Simulation summary

fluorinated α-Al₂O₃(0001) with 10.2 F/nm², ligand transfer F* + HI → I* + HF, which hands I to a top Al atom (originally bonded to 2 O and 2 F), 1.37 nm² cell by r²SCAN+rVV10 (remark: the starting site has a lower form) => Bader atomic charge of the reacting aluminum atom in the transition-state structure 2.56 e, Bader atomic charge of the reacting fluorine atom in the transition-state structure -0.79 e, Bader atomic charge of the reacting hydrogen atom in the transition-state structure 0.51 e, Bader atomic charge of the reacting iodine atom in the transition-state structure -0.50 e